cubic Ba2ZnOsO6 (space group No. 225) | r2SCAN meta-GGA | density 7.85 g/cm^3 | signed distance to the hull of all other phases (positive above) -14 meV/atom | cohesive energy (E_coh) 5.22 eV atom⁻¹ | electronic DOS g(EF) 0.54 per eV per atom
cubic TiV4W (space group No. 216) | r2SCAN meta-GGA | density 8.44 g/cm^3 | signed distance to the hull of all other phases (positive above) 16 meV/atom | cohesive energy (E_coh) 5.24 eV atom⁻¹ | electronic DOS g(EF) 1.68 per eV per atom
trigonal Ti4Al2ON (space group No. 164) | r2SCAN meta-GGA | density 4.41 g/cm^3 | signed distance to the hull of all other phases (positive above) 38 meV/atom | cohesive energy (E_coh) 5.63 eV atom⁻¹ | electronic DOS g(EF) 0.61 per eV per atom
rhombohedral chromic fluoride (CrF3) (space group No. 167) | r²SCAN+U | density 3.90 g/cm^3 | signed distance to the hull of all other phases (positive above) -209 meV/atom; vs expt.: density 3.78 g/cm³ (rhombohedral, specific gravity)
cubic NiCu7 (space group No. 225) | r2SCAN meta-GGA | density 9.31 g/cm^3 | signed distance to the hull of all other phases (positive above) 6 meV/atom | cohesive energy (E_coh) 3.98 eV atom⁻¹ | electronic DOS g(EF) 0.30 per eV per atom
tetragonal Ca2ScPt7P3 (space group No. 119) | r2SCAN meta-GGA | density 11.87 g/cm^3 | signed distance to the hull of all other phases (positive above) -61 meV/atom | cohesive energy (E_coh) 5.62 eV atom⁻¹ | electronic DOS g(EF) 0.29 per eV per atom
rhombohedral GaGeSe (space group No. 166) | vdW-DF3-opt2 | density 4.99 g/cm^3 | signed distance to the hull of all other phases (positive above) 11 meV/atom | electronic DOS g(EF) 0.00 per eV per atom
FeGa4 (space group Im-3m) | r2SCAN meta-GGA | density 6.53 g/cm^3 | signed distance to the hull of all other phases (positive above) 5 meV/atom | cohesive energy (E_coh) 3.28 eV atom⁻¹ | electronic DOS g(EF) 0.29 per eV per atom